Q: What does r2SCAN+rVV10 give for the (100) facet of Cs₂NH₂ [C2, No. 5] (remark: perhaps lowered by a distortion)?
A: The surface energy is 0.09 J/m².

Q: What does r2SCAN+rVV10 give for the (100) facet of TiZnSb₂ [I4̄2d, No. 122]?
A: The surface energy is 0.40 J/m².